Simulation summary

[ωB97M-V/C-PCM//B3LYP-D4] aqueous-phase scission of the Si-N linkage of the cluster Si(NH₂)₂(OH)-NHSiH₃ (model for silicon nitride) by NH₂OH, with O as the attacking atom, plus 3 explicit H2O, etchant conc. 1 M, proceeding associatively (remark: this method missed its lab check; in ωB97M-V/SMD it lies below a neighboring minimum, so is no barrier from that side): ΔG‡ for H transfer via TS3 measured from the separated reactants at 25 °C = 55.9 kJ/mol
[rev-vdW-DF2//r²SCAN+rVV10] pristine AlN(101̄0), etch step CF4(g) → CF2 (on 1 N) + 2 F (each on 1 Al), with the surface's Al-N formed, and Al-N parted (CF4 breaking its C-F bond), A_cell = 0.93 nm² (remark: not checked against measurements; a lower path may exist; crowded by its periodic images): E(TS) − E(adsorbed reactants) = 0.94 eV, ETS (relative to separated reactants) = 0.68 eV, reverse barrier height = 5.86 eV, effective activation energy Ea,eff (greatest rise from any state to any later state) = 0.94 eV
[PBEsol ΔSCF on r²SCAN+rVV10 geometries] amorphous SiO2 with 4.1 OH per nm², surface O atom (bonded to Si, and to Ru of the adsorbate; 0.5 Å below the adsorbate-free surface's top heavy atom; one of 2 alike) beside the adsorbed product of the step O-H* + O-Ru(C5H5)* → (O)2Ru* + CpH (earlier: RuCp2 binds at O-H and loses Cp as CpH), coverage 0.69 per nm² (remark: its lab check passed, but had no case like this; one small patch, and a learned potential made the glass; the surface is metastable, as it has a lower form; the product may have lower forms): O 1s binding energy (referenced to the vacuum level of the adsorbate-free surface, calibrated to one measured line) = 537.14 eV, O 1s binding energy shift relative to the substrate peak = -1.02 eV
[PBEsol on r²SCAN geometries] RhSi (rhodium silicide) (space group Pnma), vacancy-assisted Pt migration, at a Si lattice site with a paired Si vacancy, cell axes ordered b < a < c (remark: not checked against measurements): binding energy of the solute–vacancy pair (positive values mean binding) = 0.39 eV